Formula; Space group; Case; Functional; Remark; Log10 of the vacancies per host atom needed to trap half of the Cl (100 °C); Log10 of the vacancies per host atom needed to trap half of the Cl (400 °C); Log10 of the vacancies per host atom needed to trap half of the Cl (800 °C)
Nb2N; P-31m; Cl trapped at a vacancy of N, the lowest of the inequivalent N sites; RPBE on rescaled r2SCAN geometries; "not checked against measurements; the lowest interstitial has a host atom off its site, which may take a high barrier to reach; in the undisturbed crystal it would dissolve less, bind to vacancies more strongly and perhaps move faster"; -29.3; -16.2; -10.1
TiSi2; Cmcm; Cl at a vacancy trap on the Ti sublattice; PBEsol on rescaled r2SCAN geometries; not checked against measurements; -42.4; -23.9; -15.4
WN; Pm-3m; Cl at a vacancy trap on the N sublattice; r2SCAN; "not checked against measurements; the lowest interstitial has a host atom off its site, which may take a high barrier to reach; in the undisturbed crystal it would dissolve less, bind to vacancies much more strongly and perhaps move faster"; -41.3; -22.6; -14.0
NbB2; P6/mmm; Cl at a vacancy trap on the B sublattice; RPBE on rescaled r2SCAN geometries; "not checked against measurements; the real crystal is probably full of vacancies, unlike this ideal one; the small cell strains the interstitial, raising its energy"; -44.8; -25.2; -16.2